DFT results

C₂H₇N₃O₂ [P-1, no. 2], biaxial ε∥ = -1.2%, (010) plane; r2SCAN+D3(BJ); mean electron mass 3.23 electron masses
Sn₃In₂Pd₃ [R-3m, no. 166]; MS0; density of states within about 0.2 eV of the Fermi level 0.345 states/eV per atom
In₃AuZr₂ [R-3m, no. 166]; PET-OMat-S (machine-learned potential); shear modulus (Hill average) 49.98 GPa; Young's modulus (Hill average) 128.6 GPa; elastic constant C11 152.0 GPa; elastic constant C12 50.62 GPa; elastic constant C13 79.03 GPa; elastic constant C33 200.6 GPa
C₈H₅NiS₅ [P2₁, no. 4], at 6 GPa; MACE-MPA-0+D3(BJ) (machine-learned potential) (remark: doubtful: it relaxed to a cell whose proportions differ from the given one's by over 8%); lowest optical phonon at the zone centre (negative if imaginary) 41.19 cm⁻¹